Calculations on Sc2S2Se in I-4m2 with PBE0 yield a computed band gap of 1.97 eV.
Calculations on hexagonal Na<sub>3</sub>I<sub>2</sub>Br in P-6m2 with PBEsol yield a computed band gap of 3.11 eV.
Calculations on Na4SiGeS6 in Cm with r2SCAN yield a computed band gap of 2.65 eV.
Calculations on the (100) surface of NbNi3 in Pmmn (4.2 Å film) with LDA yield a computed band gap of 0.00 eV.
Calculations on rhombohedral TaCu(10-10) in R-3m (6.4 Å film) with PBEsol yield a computed band gap of 0.00 eV.
Calculations on the (001) surface of scheelite SrWO4 in I41/a (5.9 Å film) with WC yield a computed band gap of 4.48 eV.
Calculations on ferroelectric LN(11-20) in R3c (7.8 Å film) with HSE06@PBE yield a computed band gap of 4.92 eV. Experiment gives bulk LiNbO3 (trigonal, R3c) a band gap of 4.0 eV.
Calculations on gamma-cuprous iodide(110) in F-43m (6.3 Å film) with HSE06+D3(BJ) yield a computed band gap of 2.02 eV. Measurements on bulk CuI (F-43m) find a band gap of 3.1 eV (approximate value).
With PBE, we obtain for the (11-20) surface of LuAuGe in P63mc (8.7 Å film) (remark: doubtful: so small a gap may close between the k-points) a computed band gap of 0.06 eV.
Calculations on tetragonal CaCoNiAs<sub>2</sub> in I-4m2 with PBEsol yield a computed band gap of 0.00 eV.
Calculations on tetragonal NbMo(110) in I4<sub>1</sub>/amd (9.0 Å film) with optB88-vdW yield a computed band gap of 0.00 eV.
Calculations on a (010) slab of orthorhombic AgAlO<sub>2</sub> (silver aluminum oxide) in Pna2<sub>1</sub> (6.9 Å film) with RPBE yield a computed band gap of 0.99 eV. Experimentally, bulk AgAlO2 (orthorhombic β, Pna21) has a band gap of 2.95 eV.